Q: What does r2SCAN+rVV10 and r2SCAN give for Sr₃GeSe₄ [Pmm2]?
A: The 11 component of the elastic stiffness tensor in Voigt notation is 84.1 GPa, the 12 component of the elastic stiffness tensor in Voigt notation is 15.8 GPa, the 13 component of the elastic stiffness tensor in Voigt notation is 40.2 GPa, the 22 component of the elastic stiffness tensor in Voigt notation is 109 GPa, the 23 component of the elastic stiffness tensor in Voigt notation is 14.0 GPa and the 33 component of the elastic stiffness tensor in Voigt notation is 78.8 GPa.

Task: estimate the DFT (r2SCAN) result for Mg2InNbO6 [R3].
Answer: 15 component of the elastic stiffness tensor in Voigt notation -5.6 GPa

Task: estimate the DFT (r2SCAN) result for half-Heusler AlLiGe.
Answer: 11 component of the elastic stiffness tensor in Voigt notation 133 GPa, 12 component of the elastic stiffness tensor in Voigt notation 27.5 GPa and 44 component of the elastic stiffness tensor in Voigt notation 63.0 GPa

Q: What does r2SCAN+rVV10 and r2SCAN give for AlIn₂AsSe₃ [Cm]?
A: The 44 component of the elastic stiffness tensor in Voigt notation is 28.6 GPa, the 55 component of the elastic stiffness tensor in Voigt notation is 16.3 GPa, the 66 component of the elastic stiffness tensor in Voigt notation is 12.0 GPa, the 15 component of the elastic stiffness tensor in Voigt notation is -2.8 GPa, the 25 component of the elastic stiffness tensor in Voigt notation is 3.8 GPa and the 35 component of the elastic stiffness tensor in Voigt notation is -9.2 GPa.